When YIrInGa4 [P4/mmm, tetragonal] is calculated with SevenNet-0 (machine-learned potential), the volume is 19.4 Å³ per atom.
We ran r²SCAN+SOC on Mg2Zn3CdS2Se4 [P1] (-4.5% biaxial strain in the (100) plane) and found that its calculated band-gap energy is 2.16 eV.
We ran PBEsol on ScIn2GaN4 [C2/m] (+1.5% biaxial strain in the (010) plane) (remark: without LO-TO splitting) and found that its highest optical phonon frequency at Γ is 581 cm^-1.
We ran LDA on Zr2Co2FeNi [C2/m, monoclinic] (lattice parameters set to Zr2Co2NiPd values) and found that its D(E) averaged from about 0.2 eV below to about 0.2 eV above E_F is 1.065 states/eV per atom, its DOS spin polarization near E_F is -25.24 % and its largest on-site spin moment is 1.675 μ_B.
When TiSe2 (titanium diselenide) [Fd-3m, cubic] is calculated with PET-OMAD-S (machine-learned potential), the heat of formation is -1.12 eV per atom.
We ran PBEsol0 on Cs2AgRhCl6 [Fm-3m, cubic] and found that its volume is 25.3 Å³ per atom.
We ran HSE06 on KCs2F3 [I4/mmm, tetragonal] (remark: doubtful: two programs disagree under PBEsol) and found that its unit-cell parameter a is 4.655 Å.
When CdSiPAs [I212121, orthorhombic] is calculated with r2SCAN, the calculated band-gap energy is 1.50 eV.
When KLi2PO3S [Cm, monoclinic] is calculated with HSE06, the calculated minimum direct band gap is 6.549 eV.
When LiIO3 (lithium iodate) [P63, hexagonal] (+1.6% equibiaxial strain in (0001), other strain components zero) is calculated with HSE06+BSE, the exciton binding energy (lowest direct state) is 1.282 eV, the energy of the first bright exciton is 4.133 eV and the n_BSE(589 nm) is 2.044. In the lab, unstrained LiIO3 (P63) shows a refractive index of 1.86 (single crystal).
When CdZn4Se4Te [Imm2, orthorhombic] is calculated with r²SCAN+rVV10, the calculated band-gap energy is 1.16 eV.
When LuWO4 [P2/c, monoclinic] (pressurized to 15 GPa) is calculated with PET-OMAD-S (machine-learned potential) (remark: without LO-TO splitting), the highest optical phonon frequency at Γ is 812 cm^-1.